First-principles data

## I-AuBr, +2% (110) biaxial strain
r²SCAN+D3(BJ) results
mean electronic relative permittivity: 5.107

## Li2TaNbO6 (C2), +2% (100) biaxial strain
r2SCAN results
lattice constant a: 5.019 Å
lattice constant b: 9.820 Å
lattice constant c: 5.140 Å
density: 5.124 g/cm³
mean distance to the nearest neighbour: 1.974 Å
shortest distance from Li to its first shell of neighbours: 2.034 Å

## Gd2O2Se (P-3m1), uniaxial [0001] strain of +1.5%, laterally clamped
PBE+U results
magnetic moment: 2.80 μB/atom

## SiGe5N8 (I-4), -0.75% biaxial strain in the (001) plane
PBEsol results
electron effective mass: 0.25 m_e